Calculated properties

| Crystal | Symmetry | Functional | E_f [eV per atom] |
|---|---|---|---|
| MnCoNi10 | C2/m | PET-OMat-S (machine-learned potential) | -0.04 |
| Sn5S2SeTe2 | C2/m | PET-OMat-S (machine-learned potential) | -0.35 |
| Mg3ZnGe8 | R-3m | r²SCAN | 0.04 |
| WTa2S5Te | P3m1 | r2SCAN+D3(BJ) | -0.97 |